Q: What does r²SCAN+rVV10 with HSE06 band edges give for Al on Mg's site in MgZnSe2 (Pmn21) (in the growth that favours it most)?
A: The E_f(q = +1, EF = E_VBM) is -1.86 eV, the E_f(q = 0, EF = E_VBM) is 1.11 eV and the E_f(q = -1, EF = E_VBM) is 4.24 eV.

Q: What does HSE06 give for a (110)-oriented surface of černýite (SnCdCu2S4) (Cu2S2-terminated, with CdSnS2 beneath, from the bulk band edges)?
A: The EA is 5.13 eV.

Task: estimate the r2SCAN result for the (10-1) surface of Na3AlH6 (P21/c) (ending in H over H, H and Na3Al).
Answer: outward relaxation of surface H atoms relative to the slab center -0.10 Å

Task: estimate the r2SCAN result for the (010) surface of Cu2CdGeSe3S (Cm) (ending in half a plane of CuSe over CuSe and, on the other side, ending in half a plane of CuSe over CdGeSeS).
Answer: surface energy γ̄ (mean of top and bottom surfaces) 0.53 J/m² and average isotropic surface stress (positive = tensile) 0.3 N/m

Task: estimate the DD-RSH-CAM result for a tellurium-on-zinc antisite defect (TeZn) in ordered Cd0.5Zn0.5Te (I-42d) (remark: further charges may be stable).
Answer: trap level Et − Ev (+1/+2) 0.34 eV, trap depth Ec − Et (+1/+2) 1.96 eV, trap level Et − Ev (0/+1) 0.64 eV, trap depth Ec − Et (0/+1) 1.66 eV, trap level Et − Ev (-2/0) 1.65 eV and trap depth Ec − Et (-2/0) 0.66 eV

Task: estimate the r2SCAN result for a (10-10)-oriented surface of GaAuHf (P-6m2) (terminated by half a layer of Au, with Ga beneath).
Answer: work function φ 4.29 eV

Task: estimate the HSE06 result for the (010) surface of K3Os(SO2)(CN)4·H2O (P-1) (ending in H over OH (out of ONH), N (out of ONH) and KC, from the bulk band edges).
Answer: VBM depth below vacuum 5.99 eV

Task: estimate the r²SCAN+rVV10 result for PtMnSe4 (P2/m).
Answer: area-normalized exfoliation energy 20.3 meV/Å², exfoliation energy per atom 77 meV/atom and monolayer ionization energy 5.59 eV

Q: What does r²SCAN with HSE06 band edges give for a gallium vacancy defect (VGa) in cuspidine-type Ga2Pr4O9 (4e (0.28, 0.69, 0.87), under optimal growth conditions for forming this defect) (remark: further charges may be stable)?
A: The formation energy ΔEf with the Fermi level at the center of the bandgap is 3.34 eV.

Q: What does r²SCAN+U give for a (111)-oriented surface of NbFeSr2O6 (Fm-3m) (terminated by half a layer of Fe, with SrO3 beneath, from the bulk band edges)?
A: The EA is 1.96 eV.

Q: What does HSE06 give for a complex of nitrogen at the oxygen position and antimony at the tin position (NO–SbSn) in rutile SnO2 (P4_2/mnm) (remark: N_O–Sb_Sn(+6) may not be converged; the host may rearrange around N_O–Sb_Sn(+6))?
A: The net spin moment at charge +6 is 0 Bohr magnetons.

Task: estimate the r2SCAN result for a (001)-oriented surface of FeSiB (C2/m) (Si-terminated, with Fe beneath).
Answer: on-site magnetic moment μ of the outermost Fe atoms 1.41 Bohr magnetons

Q: What does HSE06 give for a complex of fluorine at the oxygen position and an oxygen vacancy defect (FO–VO) in low quartz (SiO2) (remark: F_O–v_O(+3) may not be converged)?
A: The complex binding energy for (F(O)-Vac(O)) (q = +3) formed from F(O) (q = +1) + Vac(O) (q = +2) (positive if bound) is -0.80 eV.

Q: What does DD-RSH-CAM give for Mn on Sc's site in Rb2YScTe4 (P2/m)?
A: The trap level Et − Ev (-1/0) is 0.13 eV and the trap depth Ec − Et (-1/0) is 2.06 eV.

Task: estimate the HSE06 result for interstitial hydrogen (H(i)) in BiSb3O9 (P2_1/m) (remark: further charges may be stable).
Answer: trap level Et − Ev (0/+1) 3.64 eV and trap depth Ec − Et (0/+1) 0.04 eV

Task: estimate the HSE06 result for a (001)-oriented surface of IOF3 (P2_12_12_1) (F-terminated, with F and I beneath, from the bulk band edges).
Answer: VBM depth below vacuum 9.67 eV